DFT results

crystal; symmetry; theory; calculated electronic band gap [eV]
AlKSe2; I-42d, tetragonal; MN15; 4.94